compound; space group; case; method; remark; on-site IFC of Cu (softest axis) [eV/Å²]; Cu self-force constant in the principal direction of intermediate stiffness [eV/Å²]; Cu self-force constant along the stiffest principal axis [eV/Å²]
wurtzite ZnO; P63mc; Cu on Zn's site, charge +1, 2 unpaired electrons; hybrid DFT (HSE06); "its small supercell probably lowers the symmetry; from a small supercell, whose images affect the defect strongly"; 10.9; 12.2; 15.8